We ran r2SCAN meta-GGA on fcc Rh Σ5 (001) twist grain boundary containing Si (areal solute density 1/0.72 nm⁻²) (remark: not checked against measurements) and found that its free-surface segregation energy from a substitutional site in bulk Rh (negative if bound) (solute left where the cleavage finds it) is -0.53 eV.
We ran r2SCAN meta-GGA on Zn at the coincidence interface of Rh(111) with β-Si3N4(0001) (one solute atom per 1.56 nm², matched at 25:3 surface cells, rotated by 30°, Si3N4 strained by 2% and 2%) (remark: not checked against measurements; an idealized interface, with no sites tried inside the Si3N4; the host has moments that may be an artifact) and found that its free-surface segregation energy from a substitutional site in bulk Rh (negative if bound) (solute on the Rh fracture surface) is -0.51 eV.
We ran r2SCAN meta-GGA on Si at the Rh/TaN coincidence phase boundary, (111) plane of Rh against the N-terminated (0001) plane of WC-type TaN (1 solute per 1.00 nm², 16:13 surface unit cell match, twist angle 13.9°, TaN strain 1.5% and 1.5%) (remark: not checked against measurements; an idealized interface, with no sites tried inside the TaN; the host has moments that may be an artifact; the fracture surfaces are metastable) and found that its free-surface segregation energy from a substitutional site in bulk Rh (negative if bound) (solute on the Rh fracture surface) is -0.61 eV.
When fluorine segregated at the Rh(111)∥TiN(001) coincidence interface (1 solute per 1.00 nm², 16:11 surface unit cell match, twist angle 4.3°, TiN strain 2.4% and -0.8%) is calculated with r2SCAN meta-GGA (remark: not checked against measurements; an idealized interface, with no sites tried inside the TiN; the host has moments that may be an artifact), the free-surface segregation energy from a substitutional site in bulk Rh (negative if bound) (solute on the TiN fracture surface) is -5.44 eV.
When interfacial Ru in the Rh(111)/SiO2(0001) coincidence interface (crystalline SiO2, α-quartz structure, O-terminated) (1 solute per 0.81 nm², 13:4 surface unit cell match, twist angle 13.9°, SiO2 strain -1.5% and -1.5%) is calculated with r2SCAN meta-GGA (remark: not checked against measurements; an idealized interface, with no sites tried inside the SiO2; the host has moments that may be an artifact; the fracture surfaces are metastable; the bare oxygen-rich face may have a lower form), the free-surface segregation energy from a substitutional site in bulk Rh (negative if bound) (solute on the Rh fracture surface) is 0.02 eV.
When Cu at the coincidence interface of Rh(111) with cubic (3C) SiC(111) terminated by Si (1 solute per 0.75 nm², 4:3 surface unit cell match, twist angle 30°, SiC strain 0.7% and 0.7%) is calculated with r2SCAN meta-GGA (remark: not checked against measurements; an idealized interface, with no sites tried inside the SiC; the conductor would break within itself first; includes a transfer of charge that parted faces wouldn't have), the free-surface segregation energy from a substitutional site in bulk Rh (negative if bound) (solute on the SiC fracture surface) is 0.11 eV.